Simulation summary

1. ordered Hg0.8Zn0.2Te (space group Imm2): vdW-DF-cx atomic volume 33 Å³/atom
2. YScGaN3 (space group I4mm): PET-OMAD-S (machine-learned potential) enthalpy of formation -1.3 eV/atom
3. SnGeSi (space group Cm): optB88-vdW atomic volume 27 Å³/atom
4. RePt9 (space group P-6m2), at p = 12 GPa: LDA calculated band-gap energy 0.0 eV